Computed values

[DFT-r2SCAN] Ag substituted for Ti at the (113) twin boundary in TiSi₂ (C54 structure), 2.79 solute atoms per nm², with a the shortest axis and c the longest: d_min(Ag-Si) = 2.53 Å, d_min(Ag-Ti) = 3.10 Å, silver solute charge by Bader partitioning = -0.41 e, additional expansion perpendicular to the boundary plane vs. the clean boundary = 0.10 Å